| compound | space group | system | method | remark | result |
|---|---|---|---|---|---|
| Sr2Rh3Zn | R-3m, No. 166 | - | SCAN | - | electronic DOS in a window of about ±0.4 eV centered on the Fermi energy 0.858 states/eV per atom |
| MgScNb2N4 | P2/m, No. 10 | C_N center (next to 2 Mg, 3 Nb and 1 Sc), 1 of 16 replaced | r²SCAN | doubtful: the cells may differ in a second way, such as a distortion that only some of them made, so their differences needn't come from the stated change | electronic DOS in a window of about ±0.4 eV centered on the Fermi energy 0.185 states/eV per atom |
| Hf6PdIn2 | P-62m, No. 189 | neutral V_In center, cell size N_atoms = 27 | r²SCAN | - | electronic DOS in a window of about ±0.4 eV centered on the Fermi energy 0.875 states/eV per atom |
| La3Cu2Zn7 | C2/m, No. 12 | - | HSE06 | - | electronic DOS in a window of about ±0.4 eV centered on the Fermi energy 0.515 states/eV per atom |
| Ti6AuAs2 | P31m | neutral C interstitial, 27-atom cell | r²SCAN | - | electronic DOS in a window of about ±0.4 eV centered on the Fermi energy 0.667 states/eV per atom |
| Ta2FeIr2NiZn2 | P-4m2, No. 115 | Cu_Zn center, 1 of 8 replaced | r²SCAN | - | electronic DOS in a window of about ±0.4 eV centered on the Fermi energy 0.445 states/eV per atom |
| Ti3NbGe8 | C222, No. 21 | - | optPBE-vdW | - | electronic DOS in a window of about ±0.4 eV centered on the Fermi energy 0.347 states/eV per atom |
| Fe5CoPt2 | I4/mmm | - | SOGGA | - | electronic DOS in a window of about ±0.4 eV centered on the Fermi energy 1.148 states/eV per atom; electron spin polarization in an energy window around E_F -30.51 %; largest local magnetic moment (spin contribution) 2.614 μ_B |
| Zn2Pt19Ag15 | Cm, No. 8 | mid pair | r2SCAN+SOC | - | electronic DOS in a window of about ±0.4 eV centered on the Fermi energy 0.646 states/eV per atom |
| ordered W0.75Mo0.25 | P4/mmm, No. 123 | neutral Mo_W center (next to 4 Mo and 4 W), cell size N_atoms = 32 | HSEsol | - | electronic DOS in a window of about ±0.4 eV centered on the Fermi energy 0.355 states/eV per atom |
| MgSn2 | R32, No. 155 | - | MS-PBEl | doubtful | electronic DOS in a window of about ±0.4 eV centered on the Fermi energy 0.426 states/eV per atom |
| Ti2Ag | I4/mmm, No. 139 | Sb_Ag center, 1 of 9 replaced | HSE06 | - | electronic DOS in a window of about ±0.4 eV centered on the Fermi energy 0.555 states/eV per atom |
| CaPt4Au8 | C2/m, No. 12 | neutral Au_i center, cell size N_atoms = 26 | PBEsol | - | electronic DOS in a window of about ±0.4 eV centered on the Fermi energy 0.438 states/eV per atom |
| V7Ni | Im-3m | neutral V vacancy (next to 2 Ni and 6 V), 32-atom cell | r²SCAN | - | electronic DOS in a window of about ±0.4 eV centered on the Fermi energy 1.325 states/eV per atom |
| Pd2AgCuIn | R3m, No. 160 | - | BEEF-vdW | - | electronic DOS in a window of about ±0.4 eV centered on the Fermi energy 0.492 states/eV per atom |
| Sc2IrInO8 | Cmmm, No. 65 | neutral V_O center (next to 1 In, 1 Ir and 1 Sc), cell size N_atoms = 24 | r²SCAN | - | electronic DOS in a window of about ±0.4 eV centered on the Fermi energy 0.446 states/eV per atom |
| Mg24B47C | R32, No. 155 | - | LDA | - | electronic DOS in a window of about ±0.4 eV centered on the Fermi energy 0.217 states/eV per atom |
| InAu3 | Fm-3m, No. 225 | - | HSE06 | - | electronic DOS in a window of about ±0.4 eV centered on the Fermi energy 0.232 states/eV per atom |
| Zr6Al2P | P-62m, No. 189 | - | HSE06 | - | electronic DOS in a window of about ±0.4 eV centered on the Fermi energy 0.570 states/eV per atom; shear modulus (VRH average) 62.21 GPa; Young's modulus E in the Hill approximation 159.9 GPa; c11 209.6 GPa; c12 54.27 GPa; c13 109.9 GPa |
| ZrCu4Al8 | C2/m, No. 12 | Ga_Al center (12-fold site), 1 of 16 replaced | HSEsol | - | electronic DOS in a window of about ±0.4 eV centered on the Fermi energy 0.280 states/eV per atom |
| HfZr2NbN4 | P4/mmm, No. 123 | Ti_Zr center, 1 of 8 replaced | optB88-vdW | - | electronic DOS in a window of about ±0.4 eV centered on the Fermi energy 0.341 states/eV per atom |
| MgHfZn2 | Fm-3m, No. 225 | Ga_Zn center, 1 of 16 replaced | r²SCAN | - | electronic DOS in a window of about ±0.4 eV centered on the Fermi energy 0.343 states/eV per atom |
| Sc2Ge2Te5 | R3m, No. 160 | - | LDA | - | electronic DOS in a window of about ±0.4 eV centered on the Fermi energy 0.206 states/eV per atom |
| ScCu2O4 | C2/c | Mg substituting for Sc, 1 in 4 | GAM | doubtful: the cells may differ in a second way, such as a distortion that only some of them made, so their differences needn't come from the stated change | electronic DOS in a window of about ±0.4 eV centered on the Fermi energy 0.394 states/eV per atom |
| Pt3Pd4Au | C2/m, No. 12 | - | r2SCAN+SOC | - | electronic DOS in a window of about ±0.4 eV centered on the Fermi energy 1.324 states/eV per atom |
| Rh2CoNi5Ag4 | P1 | - | HSE12s | - | electronic DOS in a window of about ±0.4 eV centered on the Fermi energy 0.279 states/eV per atom; electron spin polarization in an energy window around E_F -15.13 % |
| Pt2Cu | I41/amd | - | rMS-RPBEl | doubtful | electronic DOS in a window of about ±0.4 eV centered on the Fermi energy 0.441 states/eV per atom |
| Mg2PdGa3 | P6_3/mmc, No. 194 | - | GAM | doubtful | electronic DOS in a window of about ±0.4 eV centered on the Fermi energy 0.307 states/eV per atom |
| Mo6PtNi | P4/mmm, No. 123 | substitutional vanadium impurity at the Mo site (next to 8 Mo and 4 Ni), 1 of 24 replaced | r2SCAN+SOC | - | electronic DOS in a window of about ±0.4 eV centered on the Fermi energy 0.896 states/eV per atom |
| PtV2S6 | - | W substituting for V in a sheet, 1 in 6 | optB86b-vdW | - | electronic DOS in a window of about ±0.4 eV centered on the Fermi energy 0.295 states/eV per atom |
| Pt5AlSi | P4/mmm, No. 123 | neutral V_Si center, cell size N_atoms = 28 | r²SCAN | - | electronic DOS in a window of about ±0.4 eV centered on the Fermi energy 0.604 states/eV per atom |
| FeGa5 | I4/mcm, No. 140 | Pt_Fe center, 1 of 8 replaced | PBEsol | - | electronic DOS in a window of about ±0.4 eV centered on the Fermi energy 0.585 states/eV per atom; electron spin polarization in an energy window around E_F -14.45 %; net spin magnetization integrated over the cell 2.787 μ_B; largest local magnetic moment (spin contribution) 0.551 μ_B |